Computed values

- hydroxylated monoclinic ZrO2(001), with 7.5 bridging OH per nm², reaction O-H* + Ta(NMe2)5 → O-Ta(NMe2)4* + HNMe2 (first ligand exchange), 1.07 nm² cell: r2SCAN+rVV10 (remark: this method missed its lab check on barriers; the path ends above the lowest product, and the step's own rise may be far lower) ΔE‡_overall, largest rise from any state to a subsequent one, desorption step included 1.02 eV
- α-cristobalite SiO<sub>2</sub>(101) surface with 4.9 single silanol groups/nm², reaction O-Ta(OEt)4* + H2O → O-Ta(OH)(OEt)3* + EtOH (co-reactant's ligand exchange; following O-H* + Ta(OEt)5 → O-Ta(OEt)4* + EtOH; the grafted Ta is bonded to one O and one OH of the surface), in-plane supercell area of 1.63 nm²: HSE06-D3(BJ)//r2SCAN+rVV10 (remark: r2SCAN+rVV10 missed its lab check on barriers; the path ends above the lowest product, and the step's own rise may be far lower) effective activation barrier E<sub>eff</sub> (maximum height of any state above any preceding state, desorption included) 1.34 eV
- fluorinated rutile SnO2(110), with 9.3 F per nm², ligand transfer F* + Hhfac → hfac* + HF, which hands hfac to a top Sn atom (originally bonded to 5 O and 1 F), 1.29 nm² cell: HSE06-D3(BJ)//r2SCAN+rVV10 (remark: r2SCAN+rVV10 missed its lab check on barriers; a lower path may exist; its electronic state is in doubt; sensitive to the slab's thickness) max_(i<j) (E<sub>j</sub> − E<sub>i</sub>) along the reaction path, including desorption 1.05 eV
- inward diffusion of C at the Ni/Si-terminated NiSi(010) surface, axes b < a < c, 1.7 C atoms/nm², from its most stable site up to 2.15 Å deep to that 2.15 to 4.3 Å deep: RPBE on rescaled rev-vdW-DF2 geometries (remark: not checked against measurements; a host atom moved far off its site; the saddle leads to a state with a displaced host atom) overall electronic energy barrier (w/o ZPVE) 1.59 eV
- inward diffusion of O at the Si-terminated C49-TiSi2(021) surface, axes a < c < b, the most weakly bound atom of an adsorbed layer of 4.9 O atoms/nm² (4 per cell), with the others left on the surface, from its most stable site on the surface to that up to 2.37 Å deep: rev-vdW-DF2 (remark: not checked against measurements; the real surface would probably be partly covered by its own adatoms) overall electronic energy barrier (w/o ZPVE) 2.16 eV, shift in activation energy due to zero-point vibrations -0.02 eV, rate prefactor ν at 300 °C 8.4e+12 s⁻¹
- S diffusion toward the bulk at the Ta(110) surface, sulfur at 1.6 atoms per nm², moving from its lowest energy minimum at depths up to 2.15 Å to its lowest at depths of 2.15 to 4.3 Å: r2SCAN+rVV10 on rescaled rev-vdW-DF2 geometries (remark: not checked against measurements; a host atom moved far off its site; the saddle leads to a state with a displaced host atom) overall electronic energy barrier (w/o ZPVE) 2.07 eV
- outward diffusion of H at the TiN(100) surface, H areal density 1.4 nm⁻², from the energetically preferred site 2.15–4.3 Å below the surface to that in the top 2.15 Å: r2SCAN+rVV10 on rescaled rev-vdW-DF2 geometries (remark: not checked against measurements) overall electronic energy barrier (w/o ZPVE) 0.79 eV
- H ingress at the Al-terminated (100) face of NiAl, 1.5 × 10¹⁴ H atoms/cm², from the preferred adsorption site to the preferred site up to 2.15 Å below the surface: BEEF-vdW on rescaled rev-vdW-DF2 geometries (remark: not checked against measurements) overall electronic energy barrier (w/o ZPVE) 1.55 eV